* Al6Te2Se3S (space group #156), +2% equibiaxial strain in (0001): HSE06+D3 a-axis length 3.894 Å, unit-cell parameter c 25.15 Å, ρ_calc 3.450 g/cm3, mean distance to the closest neighbouring atom 2.510 Å, d_min(Te–first shell) 2.619 Å, first-shell Te bond distance (max.) 2.619 Å